DFT results

1. Ba2LaNbO6 (C2/m, no. 12): PBEsol (remark: doubtful: the k-points may have missed a band edge, or a crossing of bands) harmonic average of the effective mass of holes over crystal directions 3.353 m_e
2. Sr6SiGeO2 (Pmma, no. 51), (001) in-plane biaxial strain of +1.6%: PBE (remark: doubtful: the gap is so narrow that the bands may be inverted) harmonic average of the effective mass of holes over crystal directions 0.113 m_e
3. Ge5SiN8 (R-3m, no. 166), -3.6% strain along [1-100], no Poisson relaxation: r2SCAN (remark: doubtful) harmonic average of the effective mass of holes over crystal directions 0.983 m_e
4. stannous sulfide, freestanding sheet: WC harmonic average of the effective mass of holes over crystal directions 0.157 m_e